Compound & Space group & Method & Result & observed \\
\hline
zircon-type ZrSiO$_{4}$ & - & r²SCAN & r²SCAN fraction of the positive part of CTE(300 K) compensated by modes with γ$_{i}$ < 0 15 %; orientationally averaged coefficient of linear thermal expansion α$_{L}$ at 300 K from fully quasiharmonic r²SCAN calculations 2.9 ppm/°C; r2SCAN thermal pressure coefficient between 300 and 1000 K 2.62 MPa/K & linear thermal expansion coefficient 4.2 10⁻⁶/K (zircon, 273 to 1273 K, mean linear coefficient) \\
Ga$_{2}$AlN$_{3}$ & Imm2 & r²SCAN & largest principal value of the lattice thermal conductivity tensor at 300 K calculated with the r²SCAN functional 149.77 W/(m·K) & - \\